compound & case & theory & remark & result \\
\hline
antiparallel bilayer of PtS2 with its upper layer shifted 5/12 of the cell's long diagonal from AbC CbA stacking & under a vertical pressure of 1 GPa, sites lettered from the bottom, anions in capitals, AbC AcB is at 1/3 & r²SCAN+rVV10 & not checked against measurements & energy (enthalpy) with respect to AbC AcB stacking 17.83 meV per unit cell; interlayer distance between facing atomic planes 2.853 Å; electrostatic potential of the top vacuum region relative to the bottom one 77.9 mV \\
antiparallel 2L PtSe2 at the AbC AcB → AbC BaC sliding midpoint & at 2 GPa vertical pressure, sites listed from the bottom up, capitals for anions & HSE06-D3(BJ) on r²SCAN+rVV10 geometries & not checked against measurements; sensitive to the layer spacing, which this method didn't relax & energy (enthalpy) with respect to AbC AcB stacking 64.75 meV per unit cell \\
anti-aligned van der Waals bilayer of SnS2 with an AbC bottom layer and a CbA top layer & at 1 GPa vertical pressure, sites listed from the bottom up, capitals for anions & rev-vdW-DF2 & not checked against measurements; sensitive to the choice of valence shells & energy (enthalpy) with respect to AbC AcB stacking 137.04 meV per unit cell; interlayer distance between facing atomic planes 3.518 Å \\